Relaxed structures from a DFT study of interstitial Si in InAlP2 (P-4m2)

They can include metastable forms and reference structures, such as a clean host or a free molecule. Learned potentials proposed many of the starting structures, and made any amorphous part.

A periodic cell (Al24In24P48Si, charge -1, atomic moments summing to 0.4 μB), relaxed in r2SCAN:
97
Lattice="0 8.0328 11.3876 8.0328 -12.0491 0 8.0328 12.0491 0" pbc="T T T"
In 4.008 -3.912 0.019
In 12.039 0.016 0.025
In 16.059 0.005 0.001
In 7.709 4.025 0.045
In 4.542 4.019 1.062
P 8.037 -6.03 1.52
P 8.009 -2.005 1.547
P 4.013 -1.832 1.457
P 12.042 2.041 1.541
P 12.044 6.058 1.498
P 8.037 10.05 1.547
P 8.051 -10.034 1.556
P 12.042 -2.002 1.557
P 7.994 1.992 1.568
P 8.012 6.063 1.55
P 3.981 6.29 1.82
P 3.998 1.755 2.025
Al 6.007 -6.022 2.798
Al 5.967 -1.998 2.815
Al 10.015 -2 2.842
Al 10.025 2.023 2.822
Al 14.053 2.037 2.829
Al 10.045 6.037 2.798
Al 6.03 10.065 2.848
Al 10.082 10.072 2.807
Al 9.955 -5.969 2.919
Al 6.066 6.109 2.938
Al 6.09 1.937 3.023
Al 1.919 1.97 3.005
P 5.983 -4.024 4.096
P 10.03 0.015 4.124
P 14.059 0.029 4.129
P 10.016 4.038 4.105
P 14.064 4.045 4.117
P 10.081 8.04 4.084
P 9.95 -3.975 4.18
P 6.078 -0.085 4.244
P 6.035 4.045 4.18
P 2 4.051 4.167
P 6.076 8.099 4.2
P 9.972 11.995 4.228
In 12.031 4.072 5.63
In 3.986 8.005 5.629
In 8.027 -7.986 5.686
In 7.943 -4.008 5.697
In 4.003 -0.018 5.702
In 8.078 -0.036 5.749
In 12.043 -0.007 5.659
In 4.018 4.01 5.724
In 8.042 4.047 5.705
In 8.117 8.02 5.67
In 12.044 8.059 5.692
In 7.98 12.011 5.755
P 12.023 2.058 7.149
P 8.007 2.026 7.221
P 4.008 6.037 7.242
P 12.043 6.044 7.234
P 3.99 9.999 7.155
P 8.082 9.974 7.229
P 8.048 14.094 7.199
P 8.003 -6.009 7.255
P 7.986 -2.041 7.257
P 4 1.985 7.261
P 8.049 6.037 7.256
P 12.03 10.043 7.283
Al 6.031 9.951 8.394
Al 6.012 14.145 8.394
Al 10.022 -2.059 8.468
Al 6.014 2.001 8.549
Al 10.033 2.078 8.453
Al 1.992 6.022 8.536
Al 6.023 6.013 8.536
Al 6.004 -1.994 8.568
Al 10.047 6.045 8.551
Al 14.036 6.041 8.553
Al 10.026 10.075 8.586
Al 10.016 14.039 8.56
P 6.013 12.052 9.442
P 10.054 0.023 9.62
P 2.011 4.018 9.827
P 6.015 4.011 9.835
P 10.046 4.025 9.83
P 14.046 4.014 9.822
P 1.963 8.023 9.81
P 6.052 8.021 9.796
P 10.044 8.047 9.849
P 6.057 0.007 9.87
P 14.036 8.043 9.853
P 9.893 12.064 9.899
Si 4.036 11.207 10.2
In 4.008 8.442 11.242
In 11.993 12.075 11.346
In 8.15 -0.011 11.368
In 8.029 4.027 11.377
In 12.049 4.021 11.378
In 8.024 8.033 11.385
In 8.034 16.083 11.372

A periodic cell (Al12In12P24Si, charge +4), relaxed in HSE06:
49
Lattice="-4.0164 -8.0328 -5.6938 4.0164 -8.0328 5.6938 -8.0328 4.0164 5.6938" pbc="T T T"
Al -5.999 -6.015 -2.892
P -6.081 -8.041 -1.659
P -2.013 -12.053 -1.582
P -1.996 -7.872 -1.594
P -2.001 -4.192 -1.588
P -6.098 -3.994 -1.644
In -4.188 -8.157 -0.077
In -8.102 -4.016 -0.086
In -4.201 -3.9 -0.065
Al -2.002 -6.018 0.006
P -3.926 -6.031 1.431
P 0.078 -14.05 1.501
P -4.015 -10.067 1.491
P 0 -10.094 1.514
P -8.035 -5.998 1.47
P -0.074 -6.029 1.451
P -8.115 -2.005 1.497
P -4.051 -1.983 1.506
P -0.013 -1.951 1.524
Si -10.037 -2.016 2.693
Al -6.044 -10.045 2.765
Al -2.027 -10.006 2.786
Al -10.021 -6.093 2.755
Al -6.073 -6.044 2.794
Al -6.068 -2.006 2.801
Al -2.044 -2.046 2.796
Al -2.012 -6.041 2.961
P -6.039 -12.043 4.048
P -5.999 -8.037 4.043
P -5.933 -4.032 4.033
P -5.976 0.01 4.042
P -2.018 -8.064 4.143
P 1.988 -8.017 4.118
P -2.002 -4.011 4.125
In -7.982 -8.037 5.595
In -4.053 -8.009 5.636
In -7.828 -4.137 5.635
In -4.021 0 5.643
In -0.008 -8.007 5.666
In -3.989 -4.038 5.678
In 0.006 -4.041 5.657
In -7.843 0.124 5.653
P -4.009 -6.053 7.211
P 0.044 -6.022 7.196
P -4.028 -2.005 7.157
Al -1.975 -6.006 8.463
Al -6.004 -5.942 8.453
Al -5.951 -2.005 8.522
In -3.984 -4.005 11.299

A periodic cell (Al12In12P24Si, charge +3, net moment 1 μB), relaxed in HSE06:
49
Lattice="-4.0164 -8.0328 -5.6938 4.0164 -8.0328 5.6938 -8.0328 4.0164 5.6938" pbc="T T T"
Al -6.13 -6.168 -2.876
P -2.074 -12.091 -1.625
P -6.044 -8.102 -1.557
P -2.033 -8.124 -1.573
P -5.953 -4.054 -1.627
P -2.072 -4.055 -1.624
In -4.039 -8.071 -0.039
In -8.102 -4.07 0.055
In -4.013 -4.051 0.193
P -4.047 -10.077 1.484
P -8.017 -6.096 1.513
P -0.024 -6.107 1.528
P -7.975 -2.034 1.512
P -0.019 -2.002 1.524
P 0.007 -14.031 1.573
P -0.003 -10.149 1.575
P -4.013 -6.121 1.552
P -4.018 -1.993 1.568
Si 0.004 -12.087 2.816
Al -6.031 -10.07 2.787
Al -2.12 -9.977 2.817
Al -10.031 -6.073 2.785
Al -6.025 -6.068 2.821
Al -2.017 -6.057 2.846
Al -9.93 -2.151 2.818
Al -2.012 -2.056 2.846
Al -6.017 -2.059 2.863
P -5.968 -12.074 4.085
P -5.966 -8.08 4.09
P -2.012 -8.045 4.142
P 1.988 -8.02 4.132
P -5.989 -4.08 4.123
P -2.001 -4.057 4.114
P -6.057 -0.038 4.118
In -8.041 -8.076 5.443
In -8.019 -3.976 5.572
In -4.011 -8.054 5.683
In -0.014 -8.073 5.672
In -0.017 -4.058 5.664
In -3.986 -4.039 5.665
In -4.04 -0.061 5.665
In -7.949 -0.039 5.76
P -0.033 -6.062 7.194
P -3.984 -6.047 7.199
P -4.019 -2.049 7.207
Al -2.008 -6.073 8.515
Al -5.919 -5.957 8.513
Al -6.015 -2.043 8.479
In -3.985 -4.133 11.259

A periodic cell (Al12In12P24Si, charge +2), relaxed in HSE06:
49
Lattice="-4.0164 -8.0328 -5.6938 4.0164 -8.0328 5.6938 -8.0328 4.0164 5.6938" pbc="T T T"
Si -4.007 -8.015 -2.853
Al -6.116 -5.919 -2.841
P -5.986 -8.013 -1.559
P -2.031 -8.015 -1.559
P -2.009 -12.071 -1.545
P -6.026 -3.975 -1.519
P -2.021 -3.954 -1.536
In -4.013 -12.027 -0.004
In -8.03 -3.99 0.024
In -4.02 -4.006 0.008
In -4.003 -8.009 0.195
P -0.014 -10.038 1.545
P -7.974 -6.005 1.549
P -0.007 -5.985 1.543
P -7.995 -1.977 1.541
P -4.035 -1.991 1.533
P 0.003 -14.068 1.572
P -4.001 -10.066 1.585
P -4.001 -5.964 1.598
P 0.016 -1.965 1.571
Al -9.935 -6.097 2.85
Al -2.087 -2.081 2.85
Al -9.945 -1.896 2.85
Al -6.018 -10.026 2.853
Al -1.998 -10.018 2.873
Al -6.005 -6.015 2.887
Al -1.99 -6.016 2.872
Al -6.013 -2.002 2.854
P -5.972 -12.047 4.119
P -1.995 -8.017 4.146
P 1.965 -8.016 4.1
P -5.997 0.017 4.125
P -5.995 -8.031 4.15
P -6.019 -3.999 4.151
P -2.005 -4.027 4.169
In -8.013 -7.954 5.64
In -8.015 -0.041 5.633
In -3.99 -8.003 5.694
In 0 -8.019 5.694
In -7.963 -3.996 5.743
In -4.015 -4.012 5.705
In -4.066 0.006 5.747
P -4.017 -6.012 7.243
P -0.023 -6.007 7.216
P -4 -2.007 7.246
Al -6.022 -6.005 8.514
Al -2.012 -6.015 8.52
Al -6.015 -1.993 8.512
In -4.017 -4.003 11.196

A periodic cell (Al12In12P24Si, charge +1, net moment 1 μB), relaxed in HSE06 with forces of up to 0.14 eV/Å left:
49
Lattice="-4.0164 -8.0328 -5.6938 4.0164 -8.0328 5.6938 -8.0328 4.0164 5.6938" pbc="T T T"
P -4.026 -6.04 -3.96
Al -6.096 -6.015 -2.755
Al -1.947 -10.135 -2.739
Al -1.931 -5.885 -2.726
P -2.022 -8.011 -1.566
P -2.012 -12.159 -1.522
P -6.048 -8.027 -1.508
P -6.121 -3.998 -1.502
P -2.039 -3.89 -1.482
In -4.01 -7.999 -0.009
In -0.005 -8.037 -0.009
In -4.094 -4.011 0.009
In -8.179 -4.013 0.075
P -0.071 -10.121 1.454
P -3.989 -10.029 1.474
P -4.039 -6.017 1.545
P -0.057 -5.957 1.457
Si -10.881 -3.969 1.472
P -8.046 -6.051 1.572
P -8.038 -1.969 1.56
P -4.035 -2.015 1.56
P -0.01 -1.927 1.687
Al -6.009 -10.014 2.701
Al -2.032 -10.074 2.832
Al -6.036 -6.04 2.845
Al -2.027 -6.017 2.817
Al -6.04 -2.001 2.854
Al -2.075 -1.992 2.911
P -5.871 -12.08 3.844
P 1.751 -8.054 3.906
P -6.024 -8.083 4.099
P -2.009 -8.043 4.091
P -6.052 -4.022 4.124
P -2.023 -4.031 4.132
P -6.031 0.027 4.127
In -4.012 -8.061 5.631
In -8.004 -8.157 5.656
In -0.053 -8.075 5.695
In -4.039 -4.036 5.653
In -0.025 -4.029 5.678
In -4.045 0.01 5.695
In -8.018 0.122 5.67
P -4.041 -6.056 7.171
P 0.04 -6.056 7.18
P -4.049 -2.024 7.184
Al -6.088 -6.08 8.399
Al -1.991 -6.102 8.392
Al -6.085 -1.981 8.415
In -4.092 -4.063 10.629

A periodic cell (Al12In12P24Si), relaxed in HSE06:
49
Lattice="-4.0164 -8.0328 -5.6938 4.0164 -8.0328 5.6938 -8.0328 4.0164 5.6938" pbc="T T T"
P -4.01 -5.992 -3.797
Al -1.935 -10.109 -2.69
Al -6.114 -5.957 -2.687
Al -1.917 -5.915 -2.687
P -1.974 -12.179 -1.51
P -6.045 -8.007 -1.487
P -1.971 -8.008 -1.528
P -2.034 -3.885 -1.456
P -6.248 -3.974 -1.392
In -8.066 -7.999 0.007
In -3.978 -7.969 -0.021
In 0.003 -8.036 0.028
In -4.135 -4.006 -0.007
In -0.01 -3.793 0.025
In -8.485 -3.999 0.208
Si -11.172 -3.945 1.204
P -0.077 -10.152 1.441
P -3.941 -10.009 1.442
P -0.068 -5.916 1.438
P -8.043 -6.064 1.613
P -4.034 -6.005 1.56
P -4.017 -2.023 1.576
P -8.025 -1.936 1.597
P 0.023 -1.94 1.829
Al -5.967 -9.997 2.646
Al -2.014 -6.021 2.827
Al -2.021 -10.12 2.86
Al -6.03 -6.05 2.869
Al -6.027 -1.99 2.876
Al -2.071 -1.995 2.953
P -5.763 -12.095 3.655
P 1.735 -8.071 3.771
P -6.031 -8.115 4.117
P -1.962 -8.064 4.087
P -6.041 -4.023 4.143
P -2.013 -4.045 4.161
P -6.052 0.046 4.151
In -3.982 -8.09 5.605
In -8.01 -8.241 5.714
In 0.045 -8.111 5.659
In -4.031 -4.046 5.672
In 0.01 -4.046 5.687
P -4.03 -6.09 7.152
P 0.093 -6.103 7.151
P -4.042 -2.013 7.177
Al -1.954 -6.145 8.332
Al -6.095 -6.128 8.367
Al -6.104 -1.96 8.382
In -4.029 -4.012 10.31

A periodic cell (Al12In12P24Si, charge -1, net moment 1 μB), relaxed in HSE06:
49
Lattice="-4.0164 -8.0328 -5.6938 4.0164 -8.0328 5.6938 -8.0328 4.0164 5.6938" pbc="T T T"
Si -3.197 -8.006 -4.512
P -3.988 -6.021 -3.804
Al -6.088 -5.937 -2.667
Al -1.905 -5.933 -2.675
Al -1.884 -10.092 -2.591
P -1.947 -12.172 -1.45
P -1.916 -7.985 -1.459
P -6.033 -7.977 -1.438
P -6.252 -3.965 -1.352
P -2.044 -3.915 -1.434
In -3.985 -12.068 0.046
In -3.95 -7.957 0.015
In -4.129 -4.012 0.014
In -8.054 -7.99 0.057
In 0.038 -7.971 0.122
In -8.558 -3.991 0.292
P -0.026 -5.799 1.444
P -0.061 -10.146 1.463
P -3.936 -9.988 1.485
P -4.003 -5.993 1.606
P -3.978 -2.02 1.598
P -7.989 -1.927 1.637
P -8.018 -6.055 1.672
P 0.056 -1.931 2.024
Al 1.929 -10.129 2.736
Al -5.965 -9.996 2.704
Al -1.955 -6.006 2.844
Al -2 -10.118 2.89
Al -5.998 -6.037 2.918
Al -5.982 -1.996 2.911
Al -2.067 -1.988 3.036
P -5.711 -12.071 3.696
P 1.781 -8.039 3.801
P -1.93 -8.055 4.114
P -6.002 -8.102 4.157
P -1.999 -4.051 4.218
P -6.02 -4.016 4.2
P -6.011 0.031 4.176
In -3.947 -8.078 5.638
In -7.979 -8.251 5.749
In 0.099 -8.103 5.671
In -4.013 -4.056 5.736
In -8.029 0.442 5.692
P -4.016 -6.101 7.212
P 0.113 -6.107 7.182
P -4.024 -2.004 7.22
Al -1.922 -6.128 8.398
Al -6.084 -1.941 8.428
In -3.987 -4.552 10.303

A periodic cell (Al12In12P24Si, charge -2), relaxed in HSE06 with forces of up to 0.13 eV/Å left:
49
Lattice="-4.0164 -8.0328 -5.6938 4.0164 -8.0328 5.6938 -8.0328 4.0164 5.6938" pbc="T T T"
Al -6.102 -5.965 -2.997
P -2.055 -8.104 -2.097
P -6.016 -8.049 -1.869
P -2.001 -12.023 -1.57
P -1.98 -4.151 -1.588
P -5.963 -4.14 -1.483
Si -4.004 -8.845 -1.235
In -4.048 -11.481 -0.154
In -7.834 -8.123 -0.073
In -0.04 -11.967 0.001
In -3.961 -4.153 0.011
In -8.02 -4.075 -0.01
In -0.062 -0.083 0.028
In -0.609 -7.999 0.251
In -3.335 -7.997 0.991
P -0.072 -14.04 1.427
P -0.068 -2.164 1.424
P -7.952 -6.13 1.461
P -4.081 -2.078 1.465
P -7.989 -2.01 1.468
P 0.039 -10.074 1.647
P 0.058 -5.949 1.637
P -4.055 -5.803 1.895
P -4.012 -10.199 2.037
Al -10.05 -6.163 2.611
Al -10.07 -2.001 2.615
Al -2.066 -2.11 2.749
Al 2.035 -10.103 2.897
Al -6.037 -2.106 2.862
Al -6.096 -10.097 3.018
Al -1.905 -10.116 3.023
Al -6.13 -5.932 2.999
Al -1.941 -5.941 2.964
P -5.899 -0.053 4.087
P -6.079 -12.147 4.222
P 1.973 -8.06 4.157
P -6.049 -8.008 4.196
P -1.943 -8.013 4.186
P -2.122 -3.96 4.25
P -6.378 -3.972 4.343
In -7.952 -0.125 5.572
In -3.98 -8.006 5.67
In -4.212 -4.038 5.695
In 0.004 -7.96 5.798
P -0.036 -5.797 7.091
P -4.007 -6.036 7.268
P -3.984 -2.038 7.262
Al -1.938 -6.04 8.497
Al -5.987 -2.002 8.584

A periodic cell (Al12In12P24Si, charge +4), relaxed in DD-RSH-CAM:
49
Lattice="-4.0164 -8.0328 -5.6938 4.0164 -8.0328 5.6938 -8.0328 4.0164 5.6938" pbc="T T T"
Al -5.996 -6.015 -2.891
P -6.082 -8.042 -1.667
P -6.099 -3.992 -1.652
P -2.014 -12.054 -1.588
P -1.995 -7.872 -1.596
P -2 -4.193 -1.588
In -4.188 -8.158 -0.078
In -8.103 -4.015 -0.087
In -4.201 -3.9 -0.066
Al -2.002 -6.018 0.007
P -3.925 -6.03 1.433
P 0.08 -14.05 1.505
P -4.016 -10.068 1.498
P 0.001 -10.097 1.522
P -8.036 -5.996 1.476
P -0.076 -6.03 1.454
P -8.117 -2.006 1.502
P -4.053 -1.983 1.513
P -0.013 -1.947 1.532
Si -10.037 -2.016 2.696
Al -6.044 -10.045 2.765
Al -2.027 -10.005 2.787
Al -10.021 -6.091 2.759
Al -6.072 -6.044 2.79
Al -6.071 -2.006 2.802
Al -2.045 -2.048 2.796
Al -2.012 -6.042 2.96
P -6.039 -12.042 4.04
P -5.997 -8.037 4.035
P -5.929 -4.034 4.024
P -5.975 0.01 4.035
P -2.018 -8.063 4.138
P 1.986 -8.016 4.112
P -2.002 -4.012 4.119
In -7.98 -8.038 5.593
In -4.054 -8.009 5.636
In -7.826 -4.139 5.635
In -4.021 0.002 5.643
In -0.009 -8.007 5.667
In -3.989 -4.04 5.678
In 0.005 -4.041 5.658
In -7.841 0.126 5.654
P -4.009 -6.055 7.219
P 0.046 -6.022 7.203
P -4.029 -2.005 7.162
Al -1.974 -6.006 8.463
Al -6.005 -5.944 8.457
Al -5.952 -2.005 8.52
In -3.985 -4.004 11.298

A periodic cell (Al12In12P24Si, charge +3, net moment 1 μB), relaxed in DD-RSH-CAM:
49
Lattice="-4.0164 -8.0328 -5.6938 4.0164 -8.0328 5.6938 -8.0328 4.0164 5.6938" pbc="T T T"
Al -6.129 -6.168 -2.876
P -2.075 -12.09 -1.632
P -6.044 -8.102 -1.563
P -2.034 -8.124 -1.58
P -5.953 -4.055 -1.632
P -2.072 -4.055 -1.629
In -4.039 -8.07 -0.04
In -8.099 -4.07 0.055
In -4.012 -4.051 0.194
P -4.048 -10.077 1.49
P -8.017 -6.097 1.519
P -0.025 -6.11 1.533
P -7.974 -2.033 1.518
P -0.02 -1.999 1.53
P 0.007 -14.031 1.577
P -0.003 -10.149 1.58
P -4.013 -6.123 1.559
P -4.019 -1.991 1.576
Si 0.004 -12.087 2.816
Al -6.031 -10.07 2.788
Al -2.12 -9.978 2.818
Al -10.03 -6.073 2.785
Al -6.026 -6.068 2.821
Al -2.017 -6.057 2.847
Al -9.93 -2.151 2.818
Al -2.012 -2.057 2.847
Al -6.018 -2.06 2.865
P -5.964 -12.074 4.079
P -5.964 -8.079 4.083
P -2.012 -8.045 4.136
P 1.988 -8.019 4.126
P -5.988 -4.08 4.117
P -2.001 -4.057 4.108
P -6.06 -0.038 4.112
In -8.041 -8.075 5.443
In -8.019 -3.981 5.572
In -4.011 -8.053 5.683
In -0.014 -8.073 5.672
In -0.016 -4.058 5.664
In -3.986 -4.038 5.665
In -4.042 -0.061 5.664
In -7.952 -0.039 5.761
P -0.034 -6.062 7.2
P -3.984 -6.047 7.205
P -4.019 -2.049 7.213
Al -2.009 -6.073 8.516
Al -5.919 -5.957 8.514
Al -6.016 -2.043 8.478
In -3.983 -4.129 11.259

A periodic cell (Al12In12P24Si, charge +2), relaxed in DD-RSH-CAM:
49
Lattice="-4.0164 -8.0328 -5.6938 4.0164 -8.0328 5.6938 -8.0328 4.0164 5.6938" pbc="T T T"
Si -4.008 -8.013 -2.851
Al -6.113 -5.926 -2.837
P -2.013 -12.074 -1.556
P -5.989 -8.016 -1.557
P -2.031 -8.013 -1.563
P -6.022 -3.975 -1.526
P -2.03 -3.952 -1.549
In -4.013 -12.026 -0.007
In -8.026 -3.992 0.024
In -4.019 -4.006 0.01
In -4.001 -8.014 0.198
P -0.009 -5.98 1.545
P -7.989 -1.978 1.546
P -4.035 -1.992 1.541
P 0.004 -14.064 1.576
P -4.002 -10.076 1.596
P -0.018 -10.039 1.552
P -7.972 -6.003 1.557
P -4.003 -5.961 1.611
P 0.019 -1.963 1.573
Al -2.082 -2.076 2.849
Al -9.945 -1.897 2.845
Al -6.022 -10.028 2.854
Al -1.999 -10.017 2.876
Al -9.935 -6.093 2.852
Al -6.008 -6.02 2.893
Al -1.988 -6.018 2.871
Al -6.011 -2.003 2.857
P -5.964 -12.049 4.11
P -5.993 -8.036 4.148
P -1.99 -8.016 4.141
P 1.957 -8.016 4.091
P -6.018 -4.001 4.145
P -5.998 0.017 4.117
P -2.003 -4.029 4.159
In -8.016 -7.956 5.644
In -8.019 -0.034 5.629
In -3.985 -8.004 5.694
In 0.001 -8.016 5.7
In -7.966 -3.995 5.741
In -4.011 -4.01 5.701
In -4.067 0.006 5.746
P -4.017 -6.01 7.247
P -0.024 -6.003 7.225
P -4.001 -2.008 7.251
Al -6.023 -6.003 8.509
Al -2.013 -6.016 8.519
Al -6.016 -1.994 8.508
In -4.018 -3.998 11.196

A periodic cell (Al12In12P24Si, charge +1, net moment 1 μB), relaxed in DD-RSH-CAM with forces of up to 0.11 eV/Å left:
49
Lattice="-4.0164 -8.0328 -5.6938 4.0164 -8.0328 5.6938 -8.0328 4.0164 5.6938" pbc="T T T"
P -4.024 -6.045 -3.957
Al -6.094 -6.015 -2.755
Al -1.947 -10.137 -2.736
Al -1.931 -5.883 -2.723
P -2.021 -8.01 -1.572
P -2.013 -12.162 -1.527
P -6.047 -8.027 -1.514
P -6.124 -3.998 -1.507
P -2.04 -3.887 -1.486
In -4.009 -7.998 -0.009
In -0.005 -8.038 -0.008
In -4.096 -4.012 0.008
In -8.18 -4.013 0.074
P -0.073 -10.124 1.457
P -3.988 -10.028 1.481
P -0.059 -5.955 1.46
Si -10.873 -3.969 1.477
P -8.046 -6.051 1.579
P -4.039 -6.017 1.551
P -8.038 -1.969 1.566
P -4.035 -2.017 1.567
P -0.008 -1.921 1.69
Al -6.009 -10.014 2.701
Al -2.031 -10.074 2.833
Al -6.036 -6.04 2.846
Al -2.027 -6.017 2.817
Al -6.041 -2.001 2.855
Al -2.074 -1.991 2.91
P -5.87 -12.08 3.837
P 1.743 -8.054 3.899
P -6.023 -8.083 4.093
P -2.008 -8.043 4.085
P -6.052 -4.022 4.118
P -2.023 -4.03 4.125
P -6.031 0.027 4.121
In -4.011 -8.062 5.63
In -8.003 -8.162 5.655
In -0.053 -8.076 5.697
In -4.039 -4.037 5.653
In -0.026 -4.029 5.679
In -4.045 0.01 5.695
In -8.017 0.127 5.67
P -4.042 -6.057 7.177
P 0.042 -6.055 7.186
P -4.049 -2.025 7.19
Al -6.089 -6.079 8.398
Al -1.991 -6.102 8.391
Al -6.087 -1.982 8.414
In -4.096 -4.062 10.629

A periodic cell (Al12In12P24Si), relaxed in DD-RSH-CAM with forces of up to 0.10 eV/Å left:
49
Lattice="-4.0164 -8.0328 -5.6938 4.0164 -8.0328 5.6938 -8.0328 4.0164 5.6938" pbc="T T T"
P -4.011 -5.995 -3.789
Al -1.934 -10.11 -2.689
Al -6.115 -5.956 -2.685
Al -1.916 -5.913 -2.684
P -1.975 -12.181 -1.516
P -6.044 -8.007 -1.493
P -1.969 -8.007 -1.535
P -2.035 -3.882 -1.46
P -6.253 -3.973 -1.394
In -8.066 -7.999 0.007
In -3.975 -7.967 -0.022
In 0.003 -8.036 0.03
In -4.137 -4.007 -0.008
In -0.01 -3.786 0.024
In -8.482 -3.998 0.206
Si -11.169 -3.943 1.211
P -0.08 -10.157 1.443
P -3.939 -10.007 1.446
P -0.07 -5.912 1.439
P -8.042 -6.063 1.618
P -4.035 -6.004 1.567
P -4.018 -2.026 1.583
P -8.025 -1.936 1.603
P 0.023 -1.933 1.833
Al -5.965 -9.996 2.645
Al -2.014 -6.022 2.827
Al -2.021 -10.121 2.862
Al -6.029 -6.05 2.871
Al -6.028 -1.991 2.877
Al -2.071 -1.995 2.953
P -5.756 -12.095 3.647
P 1.726 -8.071 3.762
P -6.031 -8.115 4.111
P -1.959 -8.064 4.081
P -6.041 -4.023 4.139
P -6.052 0.046 4.145
P -2.012 -4.045 4.155
In -3.981 -8.09 5.603
In -8.01 -8.248 5.713
In 0.046 -8.114 5.661
In -4.03 -4.046 5.672
In 0.009 -4.046 5.688
P -4.031 -6.091 7.158
P 0.095 -6.104 7.157
P -4.043 -2.014 7.184
Al -1.953 -6.146 8.331
Al -6.097 -6.129 8.365
Al -6.106 -1.96 8.381
In -4.03 -4.012 10.304

A periodic cell (Al12In12P24Si, charge -1, net moment 1 μB), relaxed in DD-RSH-CAM:
49
Lattice="-4.0164 -8.0328 -5.6938 4.0164 -8.0328 5.6938 -8.0328 4.0164 5.6938" pbc="T T T"
Si -3.196 -8.003 -4.506
P -3.989 -6.023 -3.795
Al -6.089 -5.935 -2.664
Al -1.904 -5.931 -2.674
Al -1.884 -10.093 -2.59
P -1.948 -12.174 -1.456
P -1.913 -7.984 -1.465
P -6.033 -7.977 -1.444
P -6.26 -3.964 -1.353
P -2.045 -3.914 -1.438
In -3.985 -12.067 0.046
In -3.948 -7.954 0.012
In -4.131 -4.014 0.013
In -8.055 -7.989 0.056
In 0.038 -7.971 0.125
In -8.553 -3.99 0.29
P -0.027 -5.794 1.445
P -0.065 -10.151 1.465
P -3.935 -9.985 1.49
P -4.002 -5.993 1.612
P -3.977 -2.024 1.604
P -7.988 -1.926 1.642
P -8.017 -6.054 1.678
P 0.055 -1.926 2.029
Al 1.925 -10.131 2.734
Al -5.964 -9.996 2.704
Al -1.954 -6.007 2.843
Al -2.001 -10.119 2.892
Al -5.997 -6.037 2.919
Al -5.981 -1.997 2.912
Al -2.067 -1.987 3.037
P -5.705 -12.071 3.688
P 1.776 -8.04 3.792
P -1.926 -8.054 4.108
P -6.001 -8.102 4.151
P -1.999 -4.052 4.212
P -6.021 -4.016 4.195
P -6.014 0.029 4.171
In -3.945 -8.079 5.636
In -7.979 -8.258 5.747
In 0.1 -8.106 5.673
In -4.012 -4.057 5.737
In -8.03 0.446 5.694
P -4.017 -6.103 7.219
P 0.114 -6.108 7.188
P -4.024 -2.004 7.225
Al -1.922 -6.129 8.398
Al -6.086 -1.941 8.427
In -3.987 -4.551 10.296

A periodic cell (Al12In12P24Si, charge -2), relaxed in DD-RSH-CAM with forces of up to 0.12 eV/Å left:
49
Lattice="-4.0164 -8.0328 -5.6938 4.0164 -8.0328 5.6938 -8.0328 4.0164 5.6938" pbc="T T T"
Al -6.103 -5.964 -2.998
P -2.058 -8.104 -2.097
P -6.014 -8.049 -1.877
P -2.003 -12.024 -1.574
P -1.976 -4.152 -1.595
P -5.963 -4.141 -1.489
Si -4.006 -8.848 -1.24
In -4.048 -11.483 -0.151
In -7.828 -8.124 -0.072
In -0.041 -11.963 0.001
In -3.959 -4.155 0.007
In -8.021 -4.074 -0.01
In -0.064 -0.086 0.03
In -0.601 -7.998 0.244
In -3.341 -7.994 0.997
P -0.072 -14.039 1.432
P -0.069 -2.169 1.43
P -7.953 -6.131 1.467
P -4.083 -2.08 1.468
P -7.989 -2.01 1.475
P 0.06 -5.951 1.641
P 0.041 -10.068 1.652
P -4.058 -5.796 1.905
P -4.014 -10.2 2.045
Al -10.051 -6.163 2.612
Al -10.07 -2.002 2.615
Al -2.068 -2.112 2.749
Al 2.037 -10.103 2.898
Al -6.037 -2.105 2.863
Al -6.098 -10.099 3.022
Al -1.904 -10.117 3.023
Al -6.133 -5.931 3.001
Al -1.94 -5.94 2.964
P -5.891 -0.052 4.081
P -6.081 -12.15 4.219
P 1.971 -8.06 4.152
P -6.049 -8.008 4.191
P -1.941 -8.013 4.178
P -2.123 -3.96 4.247
P -6.382 -3.97 4.339
In -7.947 -0.128 5.569
In -3.978 -8.006 5.669
In -4.215 -4.039 5.695
In 0.004 -7.958 5.8
P -0.037 -5.788 7.092
P -4.006 -6.037 7.274
P -3.983 -2.04 7.267
Al -1.937 -6.04 8.496
Al -5.986 -2.003 8.584

A periodic cell (Al12In12P24Si, charge +3, atomic moments summing to 0.5 μB), relaxed in r2SCAN:
49
Lattice="-4.0164 -8.0328 -5.6938 4.0164 -8.0328 5.6938 -8.0328 4.0164 5.6938" pbc="T T T"
Al -5.99 -6.014 -2.852
Al -2.069 -10.143 -2.82
Al -2.077 -5.921 -2.819
P -5.934 -8.017 -1.557
P -1.896 -8.032 -1.572
P -5.93 -4.025 -1.552
P -1.989 -12.075 -1.502
P -1.97 -3.991 -1.494
In -8.003 -4.022 -0.194
In -4.001 -12.069 0.032
In -12.029 -4.016 0.026
In -3.974 -3.998 0.048
In 0.028 -4.015 0.039
In -4.049 -8.046 0.108
In 0.043 -8.025 0.257
P 0.013 -14.053 1.545
P -3.965 -10.068 1.577
P 0.047 -10.096 1.613
P -7.984 -5.957 1.632
P -3.922 -6.013 1.574
P 0.037 -5.967 1.634
P -7.998 -2.079 1.634
P -3.946 -1.99 1.569
P 0.01 -2.003 1.563
Al -5.978 -10.049 2.847
Al -1.968 -10.047 2.875
Al 2.041 -10.036 2.907
Al -5.876 -6.125 2.879
Al -1.964 -6.035 2.922
Al 2.046 -6.03 2.905
Si -7.992 -4.017 2.878
Al -1.967 -2.015 2.877
Al -5.883 -1.905 2.874
P -6.051 -12.054 4.12
P -6.052 -4.014 4.127
P -6.004 -8.081 4.177
P -1.936 -8.059 4.172
P 2.053 -8.032 4.163
P -1.998 -4.013 4.169
P -6.002 0.046 4.188
In -3.959 -7.958 5.637
In -3.941 -0.078 5.631
In -8.012 -8.029 5.712
In 0.068 -8.015 5.722
In -3.892 -4.019 5.812
P -4.003 -6.065 7.283
P 0.033 -6.027 7.272
P -3.995 -1.97 7.278
Al -1.963 -6.025 8.539
